Cu3CaTe4 (P-43m, cubic) by HSE → ΔEf -0.21 eV per atom
Nb3BC3 (Imm2, orthorhombic) by r2SCAN+SOC (remark: doubtful: it includes the strain energy of another functional's geometry) → ΔEf -0.25 eV per atom
CuGa2AlO5 (P3m1, trigonal) by r2SCAN+rVV10 → ΔEf -1.94 eV per atom
InGaTeS (Cm, monoclinic), Cm configuration, 50% heteroatomic pairs by r2SCAN+D3(BJ) → ΔEf -0.50 eV per atom
CoPtIr2Si5 (P3m1, trigonal) by r2SCAN+rVV10 → ΔEf -0.41 eV per atom
wurtzite mercury(II) selenide by LDA → ΔEf -0.17 eV per atom; vs experiment: HgSe (F-43m): formation enthalpy -43.3 kJ/mol
Ag4SnSb (P4mm, tetragonal) by LDA → ΔEf 0.00 eV per atom
Hf4SiC5 (R3m, rhombohedral) by SevenNet-0 (machine-learned potential) (remark: doubtful: it includes the strain energy of another functional's geometry) → ΔEf 0.12 eV per atom
ordered Ga0.4Sc0.6N (C2/m, monoclinic) by LDA (remark: doubtful: it includes the strain energy of another functional's geometry) → ΔEf -1.70 eV per atom
Zn2Ge2Sb3P (C2, monoclinic) by HSE (remark: doubtful: it includes the strain energy of another functional's geometry) → ΔEf -0.09 eV per atom
In4BP2As3 (R3m, rhombohedral) by r²SCAN → ΔEf -0.14 eV per atom
CaAuIn3 (I4mm, tetragonal) by WC (remark: doubtful: it includes the strain energy of another functional's geometry) → ΔEf -0.44 eV per atom